Computed values

Cu₂CdO₄ (space group I4₁/a), temperature: 300, mass of: Cd, mass: 40.1; Boltzmann equation in r²SCAN+U, with Cd's mass set to 40.1; average lattice thermal conductivity at room temperature (BTE, r2SCAN+U) with the atomic mass of one element changed 11.91 W/(m·K); κ_L along the highest-κ_L direction with one element's mass modified (BTE, r²SCAN+U, 300 K) 14.23 W/(m·K); lowest directional κ_L at room temperature (r2SCAN+U, phonon BTE, one element's mass altered) 10.75 W/(m·K); ratio of κ_ph in the most conductive direction to that in the least conductive at room temperature with one element assigned a different mass (BTE, r2SCAN with Hubbard U) 1.32; average isotopically pure lattice thermal conductivity at room temperature (BTE, r2SCAN+U, atomic mass of one element modified) 12.02 W/(m·K); r2SCAN+U BTE mode-averaged phonon linewidth normalized by frequency at room temperature with mass substitution on one element 1.32 %
Gd2TiO5 (space group Pnma), temperature: 300, mass of: Gd, mass: 47.9; Boltzmann equation in r²SCAN+U, with Gd's mass set to 47.9 (remark: without scattering by spins); average lattice thermal conductivity at room temperature (BTE, r2SCAN+U) with the atomic mass of one element changed 8.30 W/(m·K); κ_L along the highest-κ_L direction with one element's mass modified (BTE, r²SCAN+U, 300 K) 12.23 W/(m·K); lowest directional κ_L at room temperature (r2SCAN+U, phonon BTE, one element's mass altered) 6.28 W/(m·K); ratio of κ_ph in the most conductive direction to that in the least conductive at room temperature with one element assigned a different mass (BTE, r2SCAN with Hubbard U) 1.95; average isotopically pure lattice thermal conductivity at room temperature (BTE, r2SCAN+U, atomic mass of one element modified) 8.35 W/(m·K); lattice thermal conductivity along the a axis at room temperature from the Boltzmann transport equation using r²SCAN+U, with the mass of one element altered 6.28 W/(m·K)
Ni₂Mn₃O₈ (space group C2/m), temperature: 300, mass of: Ni, mass: 184.0; Boltzmann equation in r²SCAN+U, with Ni's mass set to 184 (remark: without scattering by spins); average lattice thermal conductivity at room temperature (BTE, r2SCAN+U) with the atomic mass of one element changed 19.55 W/(m·K); κ_L along the highest-κ_L direction with one element's mass modified (BTE, r²SCAN+U, 300 K) 24.20 W/(m·K); lowest directional κ_L at room temperature (r2SCAN+U, phonon BTE, one element's mass altered) 13.46 W/(m·K); ratio of κ_ph in the most conductive direction to that in the least conductive at room temperature with one element assigned a different mass (BTE, r2SCAN with Hubbard U) 1.80; average isotopically pure lattice thermal conductivity at room temperature (BTE, r2SCAN+U, atomic mass of one element modified) 20.23 W/(m·K); lattice thermal conductivity along the a axis at room temperature from the Boltzmann transport equation using r²SCAN+U, with the mass of one element altered 13.71 W/(m·K)
Na₂Ni₃O₆ (space group C2/m), temperature: 300, mass of: Na, mass: 7.0; Boltzmann equation in r²SCAN+U, with Na's mass set to 7 (remark: without scattering by spins); average lattice thermal conductivity at room temperature (BTE, r2SCAN+U) with the atomic mass of one element changed 19.37 W/(m·K); κ_L along the highest-κ_L direction with one element's mass modified (BTE, r²SCAN+U, 300 K) 28.82 W/(m·K); lowest directional κ_L at room temperature (r2SCAN+U, phonon BTE, one element's mass altered) 4.52 W/(m·K); ratio of κ_ph in the most conductive direction to that in the least conductive at room temperature with one element assigned a different mass (BTE, r2SCAN with Hubbard U) 6.37; average isotopically pure lattice thermal conductivity at room temperature (BTE, r2SCAN+U, atomic mass of one element modified) 19.85 W/(m·K); lattice thermal conductivity along the a axis at room temperature from the Boltzmann transport equation using r²SCAN+U, with the mass of one element altered 28.82 W/(m·K)